When Cu3InPd2 in No. 123 is calculated with PET-OMat-S (machine-learned potential), the min. optical phonon freq. at Γ (imag. as negative) is 86.43 cm^-1.
We ran PBEsol on PdYZn in No. 63 and found that its min. optical phonon freq. at Γ (imag. as negative) is 88.86 cm^-1, its electron-phonon mass enhancement parameter λ is 0.323 and its electronic mean free path ℓ at 300 K is 7.931 nm.
We ran PET-OMat-S+D3(BJ) (machine-learned potential) on Al3B2As5 in Imm2 (on the lattice of Ga3B2As5) and found that its min. optical phonon freq. at Γ (imag. as negative) is 75.22 cm^-1.
When 2H-copper(I) aluminate (-0.8% equibiaxial strain in (10-10)) is calculated with HSE06, the min. optical phonon freq. at Γ (imag. as negative) is 66.52 cm^-1.
When Ca3Ge4Sr in No. 8 (uniaxial [100] strain of +2%) is calculated with PBEsol, the min. optical phonon freq. at Γ (imag. as negative) is 81.22 cm^-1.
We ran PET-MAD-S 1.6 (machine-learned potential) on CuScSi in No. 194 (+1.6% equibiaxial strain in (0001)) and found that its min. optical phonon freq. at Γ (imag. as negative) is -129.6 cm^-1.
We ran MACE-MPA-0 (machine-learned potential) on AuPtSr4 in No. 123 and found that its min. optical phonon freq. at Γ (imag. as negative) is 40.52 cm^-1.
We ran r2SCAN on AsCsHK in No. 156 (with the lattice vectors of CsKPH) and found that its min. optical phonon freq. at Γ (imag. as negative) is 59.13 cm^-1.
When Ag2Cl4CsTl in No. 10 (with the lattice vectors of CsK2TlCl4) is calculated with PBEsol, the min. optical phonon freq. at Γ (imag. as negative) is -37.57 cm^-1, the average electronic part of the relative permittivity is 3.397 and the isotropically averaged refractive index n(λ → ∞) is 1.843.
When ReTiMo2Te8 in Pmm2 is calculated with r²SCAN+rVV10, the min. optical phonon freq. at Γ (imag. as negative) is 24.03 cm^-1.
We ran HSE06+D3 on Br2CdI2Pb in No. 12 (applied [010]–[001] shear of +1.12%) and found that its min. optical phonon freq. at Γ (imag. as negative) is 33.36 cm^-1.
When CaCuN in No. 131 is calculated with PBEsol, the min. optical phonon freq. at Γ (imag. as negative) is 76.51 cm^-1, the average lattice thermal conductivity at 300 K is 10.17 W/(m K), the lattice thermal conductivity perpendicular to the c axis at 300 K is 12.92 W/(m K), the c-axis phonon thermal conductivity κ_ph at T = 300 K is 4.676 W/(m K) and the isotropic average of the lattice thermal conductivity tensor at 300 K in the absence of isotopic disorder is 10.39 W/(m K).
We ran r²SCAN+D3(BJ) on S3Se5 in No. 1 (under 4 GPa) and found that its min. optical phonon freq. at Γ (imag. as negative) is 36.55 cm^-1.
We ran r2SCAN on Al3P2As in Imm2 and found that its min. optical phonon freq. at Γ (imag. as negative) is 119.8 cm^-1, its average lattice thermal conductivity at 300 K is 51.72 W/(m K) and its isotropic average of the lattice thermal conductivity tensor at 300 K in the absence of isotopic disorder is 51.72 W/(m K).
When Ni2Si2Zr in No. 139 (-1.5% equibiaxial strain in (110)) is calculated with r2SCAN, the min. optical phonon freq. at Γ (imag. as negative) is 163.7 cm^-1.
When L12 FePd3 is calculated with HSE06, the min. optical phonon freq. at Γ (imag. as negative) is 133.5 cm^-1.
When D03 Fe3Ge (uniaxial [111] strain of +1.2%) is calculated with HSE06, the min. optical phonon freq. at Γ (imag. as negative) is 173.9 cm^-1.
When CdHfN2 in No. 166 is calculated with PBEsol, the min. optical phonon freq. at Γ (imag. as negative) is 64.40 cm^-1, the average electronic part of the relative permittivity is 9.483, the isotropically averaged refractive index n(λ → ∞) is 3.079 and the birefringence Δn (n_e − n_o) is -0.213.
We ran r²SCAN+D3(BJ) on ZnIn2Se4 (zinc indium selenide) in No. 160 and found that its min. optical phonon freq. at Γ (imag. as negative) is 25.99 cm^-1.
We ran r2SCAN on Ag2Al2Se3Te in No. 5 and found that its min. optical phonon freq. at Γ (imag. as negative) is 27.41 cm^-1, its average electronic part of the relative permittivity is 6.492 and its isotropically averaged refractive index n(λ → ∞) is 2.548.
When Cs2PtCl2Br2 in Pmm2 (-3% biaxial strain in the (001) plane) is calculated with HSE06, the min. optical phonon freq. at Γ (imag. as negative) is 47.45 cm^-1.
When SiC (carborundum) in No. 65 (-0.8% equibiaxial strain in (001)) is calculated with rev-vdW-DF2, the min. optical phonon freq. at Γ (imag. as negative) is 239.5 cm^-1.
We ran PBEsol on CaMg2Se3 in No. 71 and found that its min. optical phonon freq. at Γ (imag. as negative) is 88.92 cm^-1, its average electronic part of the relative permittivity is 6.476 and its isotropically averaged refractive index n(λ → ∞) is 2.545.
When Al3As4Ca4GaO4 in No. 1 is calculated with r2SCAN, the min. optical phonon freq. at Γ (imag. as negative) is 46.27 cm^-1, the average electronic part of the relative permittivity is 6.175 and the isotropically averaged refractive index n(λ → ∞) is 2.485.